Simulation summary

Crystal  Symmetry  Functional  Result
KCaI2Br  P21/m  HSE  theoretical band gap 4.8 eV
Sc3Ag3Sb4  I-43d  r²SCAN  electron effective mass 0.41 m_e
PbCrPuO6  P-31c  r²SCAN  magnetisation 0.36 T
CsGd2Ag3Te5  Cmcm  r2SCAN+rVV10  electrons per atom (filled shells, Cs 5p) 6.0; band centre from the valence band top (filled shells, Cs 5p) -8.67 eV; electrons per atom (filled shells, Ag 4d) 9.9; band centre from the valence band top (filled shells, Ag 4d) -4.27 eV; electrons per atom (filled shells, Gd 5d) 1.9; electrons per atom (filled shells, Gd 4f) 7.1
Rb2Cu2US4  C2/m  HSE  theoretical least direct gap 2.16 eV
Ba2NiGa7  P-4m2  r²SCAN  permittivity at 633 nm (ε1) -3.9; permittivity at 633 nm (ε2) 21
CuInGeSe4  I-4  r2SCAN+rVV10  distance to the next valence band 0.00 eV
RbGdCdSe3  Cmcm  r2SCAN+rVV10  electron effective mass 33.00 m_e